{"compound": "cubic SrTi2Al20", "space_group": "Fd-3m", "method": "r2SCAN meta-GGA", "magnetic moment per atom [Bohr magnetons per atom]": 0.00}
{"compound": "0.8 µm of In4AsP3, doped to 2e16 cm⁻³", "method": "VASP (mBJ)", "voltage at breakdown [V]": 36.0, "log10 of the tunneling current at the breakdown voltage [A/cm²]": -9.29, "Eth for electron-initiated impact ionization [eV]": 3.18, "electron vd at breakdown [10⁷ cm/s]": 0.498}
{"compound": "Si: the Si(001) surface with 1 Ge, 1 O, 1 Si and 3 H added, structure cb1b82", "method": "r2SCAN meta-GGA", "ΔE vs. initial structure [eV]": -0.28}
{"compound": "HO-Si-Si-CCH dimer structure (ε = −0.5%)", "method": "DFT (PBE)", "ΔE(strain + steric) [eV per dimer]": 0.05, "ionisation energy [eV]": 4.33}
{"compound": "cubic LuNi4Sn(100) surface", "space_group": "F-43m", "method": "RPBE", "adsorption energy of intact CO (RPBE) [eV]": -1.56}
{"compound": "Hf2Tl2B", "space_group": "P-3m1", "method": "r2SCAN meta-GGA", "magnetic moment per atom [Bohr magnetons per atom]": 0.00}
{"compound": "orthorhombic Li2ZnCl4", "space_group": "Cmmm", "method": "r2SCAN meta-GGA", "mass density [g/cm³]": 2.74, "ΔE vs. competing phases [meV/atom]": 16, "cohesive energy [eV per atom]": 3.17}
{"compound": "hexagonal YCuSn", "space_group": "P6_3/mmc", "method": "r2SCAN meta-GGA", "magnetic moment per atom [Bohr magnetons per atom]": 0.00}
{"compound": "triclinic NbVF6", "space_group": "P-1", "method": "r2SCAN meta-GGA", "E_f [eV per atom]": -3.20}
{"compound": "silver containing trace lead at 295 °C under an applied −0.3 GPa", "method": "PBEsol barriers and modes in the five-frequency model", "remark": "positive pressure is hydrostatic tension", "base-10 logarithm of the solute diffusivity D in cm²/s": -15.79}
{"compound": "tetragonal BaPrFe2Si6", "space_group": "P4mm", "system": "NM calculation", "method": "r2SCAN meta-GGA", "mass density [g/cm³]": 5.30}
{"compound": "hexagonal LaCu3Zn2", "space_group": "P6/mmm", "method": "r2SCAN meta-GGA", "average volume per atom [Å³ per atom]": 16.5}